When the (11-20) surface of ScAu2AgGa2 (P-3m1, no. 164) (6.7 Å film) is calculated with r2SCAN+SOC (remark: doubtful: it includes the strain energy of another functional's geometry), the surface energy is 1.18 J/m2.

When the (010) surface of Y2BiSbO8 (Cmmm) (7.2 Å film) is calculated with PBEsol, the surface energy is 0.56 J/m2.

When the (001) surface of Sr4Sn2Bi5 (P2/m, no. 10) (9.9 Å film) is calculated with HSE06 (remark: doubtful: it includes the strain energy of another functional's geometry), the surface energy is 0.42 J/m2.

When the (111) surface of Rh6Al2B (Fm-3m, no. 225) (13.5 Å film) is calculated with MACE-MPA-0 (machine-learned potential), the surface energy is 1.97 J/m2.